{"compound": "TlHgCs", "space_group": "C2/m", "system": "gap: HSE06", "method": "an index that was given by hand", "remark": "with an index that was given by hand", "best focus (BF) difference between two pitches on the photomask [nm]": 22.3, "film thickness required to reach an optical density of 3 at 193 nm [nm]": 112, "dense L/S contrast of the mask [%]": 97.0, "n (film, λ = 193 nm)": 0.56, "film k at 193 nm": 1.03}
{"compound": "ZnAl2", "space_group": "P-3m1", "system": "gap: HSE06", "method": "Meep, on r2SCAN+D4", "best focus (BF) difference between two pitches on the photomask [nm]": 19.5, "dense L/S contrast of the mask [%]": 94.4}
{"compound": "B-site ordered inverse spinel Fe2NiO4", "space_group": "P4122", "system": "gap: HSE06", "method": "Meep, on r2SCAN+U with the gap of HSE06", "best focus (BF) difference between two pitches on the photomask [nm]": 6.7, "dense L/S contrast of the mask [%]": 99.6}
{"compound": "ZnRh5Sc2B2", "space_group": "P4/mbm", "system": "gap: HSE06", "method": "Meep, on r2SCAN+rVV10", "best focus (BF) difference between two pitches on the photomask [nm]": 8.5, "dense L/S contrast of the mask [%]": 93.8}
{"compound": "Heusler GaNbCo2", "system": "gap: HSE06", "method": "Meep, on r2SCAN", "best focus (BF) difference between two pitches on the photomask [nm]": 8.6, "dense L/S contrast of the mask [%]": 93.8}
{"compound": "Sn4In2NiEr2", "space_group": "Cmmm", "system": "gap: HSE06", "method": "Meep, on r2SCAN+rVV10", "best focus (BF) difference between two pitches on the photomask [nm]": 13.5, "dense L/S contrast of the mask [%]": 92.3}
{"compound": "RhY2Si2", "space_group": "C2/m", "system": "gap: HSE06", "method": "Meep, on r2SCAN", "best focus (BF) difference between two pitches on the photomask [nm]": 6.3, "dense L/S contrast of the mask [%]": 96.0}
{"compound": "η-Pd2Zr4O", "system": "gap: HSE06", "method": "Meep, on r2SCAN", "best focus (BF) difference between two pitches on the photomask [nm]": 7.9, "dense L/S contrast of the mask [%]": 94.4}
{"compound": "In5AgLa", "space_group": "P4/mmm", "system": "gap: HSE06", "method": "Meep, on PBEsol", "best focus (BF) difference between two pitches on the photomask [nm]": 18.5, "dense L/S contrast of the mask [%]": 93.9}
{"compound": "Zn17Y2", "space_group": "R-3m", "system": "gap: HSE06", "method": "Meep, on r2SCAN", "best focus (BF) difference between two pitches on the photomask [nm]": 18.1, "dense L/S contrast of the mask [%]": 93.4}
{"compound": "RhSr2O3", "space_group": "Immm", "system": "gap: own", "method": "Meep, on r2SCAN", "best focus (BF) difference between two pitches on the photomask [nm]": 7.7, "dense L/S contrast of the mask [%]": 99.7}
{"compound": "Ta2N", "space_group": "P-31m", "system": "gap: HSE06", "method": "Meep, on r2SCAN", "best focus (BF) difference between two pitches on the photomask [nm]": 5.5, "dense L/S contrast of the mask [%]": 97.3}
{"compound": "Mn2Pd5Cu", "space_group": "Cmmm", "system": "gap: HSE06", "method": "Meep, on r2SCAN", "best focus (BF) difference between two pitches on the photomask [nm]": 13.0, "dense L/S contrast of the mask [%]": 94.1}
{"compound": "C49 HfGe2", "system": "gap: HSE06", "method": "Meep, on r2SCAN", "best focus (BF) difference between two pitches on the photomask [nm]": 9.9, "dense L/S contrast of the mask [%]": 90.8}
{"compound": "OsRb2O5", "space_group": "I4mm", "system": "gap: HSE06", "method": "an index that was given by hand", "remark": "with an index that was given by hand", "best focus (BF) difference between two pitches on the photomask [nm]": 13.7, "film thickness required to reach an optical density of 3 at 193 nm [nm]": 93, "n (film, λ = 193 nm)": 2.50, "film k at 193 nm": 1.11}
{"compound": "Al3IrSc3Si2", "space_group": "P-62m", "system": "gap: HSE06", "method": "Meep, on PBEsol", "best focus (BF) difference between two pitches on the photomask [nm]": 9.4, "dense L/S contrast of the mask [%]": 91.8}
{"compound": "Pd2GdO4", "space_group": "I41/a", "system": "gap: HSE06", "method": "an index that was given by hand", "remark": "with an index that was given by hand", "best focus (BF) difference between two pitches on the photomask [nm]": 8.6, "film thickness required to reach an optical density of 3 at 193 nm [nm]": 178, "dense L/S contrast of the mask [%]": 99.8, "n (film, λ = 193 nm)": 1.50, "film k at 193 nm": 0.60}
{"compound": "WC-type HfS", "system": "gap: HSE06", "method": "Meep, on r2SCAN", "best focus (BF) difference between two pitches on the photomask [nm]": 6.3, "dense L/S contrast of the mask [%]": 98.1}
{"compound": "InMg2AgTe4", "space_group": "I-42m", "system": "gap: HSE06", "method": "Meep, on r2SCAN with the gap of HSE06", "best focus (BF) difference between two pitches on the photomask [nm]": 6.0, "dense L/S contrast of the mask [%]": 94.4}